Calculated properties

Task: estimate the MACE-MPA-0+D3(BJ) (machine-learned potential) result for SnCd<sub>4</sub>Te<sub>5</sub> [R3m] (in the Cd<sub>4</sub>ZnTe<sub>5</sub> lattice).
Answer: lowest optical-branch frequency at the BZ center (negative for an imaginary mode) -32.85 cm⁻¹

Task: estimate the HSE06 result for NbSi<sub>4</sub>C<sub>5</sub> [I-4].
Answer: bulk modulus B<sub>0</sub> 217 GPa

Q: What does r²SCANh give for alpha-NaFeO2-type HfSrN<sub>2</sub>?
A: The computed energy band gap is 1.16 eV.

Task: estimate the HSE06 result for AgCsFr<sub>2</sub>F<sub>6</sub> [Fm-3m].
Answer: computed energy band gap 0.00 eV